trigonal MoSiC$_2$ (#156), (11-20)-oriented surface, t$_{film}$ = 7.7 Å by DFT (LDA) -> DOS near E$_F$ (about ±0.2 eV) 0.520 states/eV per atom
monoclinic Hf$_4$CN$_3$ (#12), (010)-oriented surface, t$_{film}$ = 8.0 Å by DFT (r2SCAN) -> DOS near E$_F$ (about ±0.2 eV) 0.490 states/eV per atom
CrB-type calcium monosilicide, (001)-oriented surface, t$_{film}$ = 3.9 Å by PBE+D3(BJ) -> DOS near E$_F$ (about ±0.2 eV) 1.231 states/eV per atom
orthorhombic HfTaNbC$_3$ (#44) by r2SCAN+rVV10 -> DOS near E$_F$ (about ±0.2 eV) 0.277 states/eV per atom